First-principles data

At the transition-state theory on optB88-vdW//r2SCAN+rVV10 level, the reaction O-H* + Hf(OiPr)4 → O-Hf(OiPr)3* + iPrOH (Hf(OiPr)4 = tetraisopropoxohafnium) at a full inhibitor layer of aniline (bound by aniline + OH* → C6H6N* + H2O; 4.2 per nm²) on amorphous HfO2 surface bearing 6.7 OH groups per nm² (surface cell area 1.19 nm², p = 10 Pa) (remark: not checked against measurements; a surface atom is drawn up, over an unknown barrier; an unconfirmed saddle; crowded by its periodic images; one patch of a glass that a learned potential made; with estimated vibrations) shows a log10 of the rate constant from the adsorbed state in s⁻¹ at 250 °C of -3.1.
At the transition-state theory on HSE06-D3(BJ)//r2SCAN+rVV10 level, the reaction O-[C5H10F3Si]* + Ru(EtCp)2 → O-Ru(EtCp)* + [C5H10F3Si]EtCp (Ru(EtCp)2 = bis(ethylcyclopentadienyl)ruthenium) at a full inhibitor layer of (dimethylamino)dimethyl(3,3,3-trifluoropropyl)silane (bound by SiMe2(C2H4CF3)(NMe2) + H* → SiC5H10F3* + C2H7N; 2.1 per nm²) on amorphous SiO2 surface bearing 4.1 OH groups per nm² (surface cell area 1.45 nm², p = 10 Pa) (remark: not checked against measurements; a higher saddle may lie on the way; one patch of a glass that a learned potential made; the slab has a lower form; with estimated vibrations) shows a log10 of the rate constant from the adsorbed state in s⁻¹ at 250 °C of -24.3.